DFT results

TiAg₂Cl₆ (#148), in the Ag₂ZrCl₆ lattice by evGW@r²SCAN -> calculated E_g^dir 4.542 eV